Computed values

compound, system, theory, remark, "infrared intensity (per cell, field normal to the surface) [km/mol]"
α-cristobalite SiO2(101) with 4.9 single silanols per nm², "band of the O-H stretch of weakly hydrogen-bonded OH bonded to Si (one mode per cell) at the reacting site before the step O-MoCl4* + N2H4 → O-MoCl3(NHNH2)* + HCl (earlier: MoCl5 binds at O-H and loses Cl as HCl), 1.6 nm² cell", rev-vdW-DF2, not checked against measurements, 150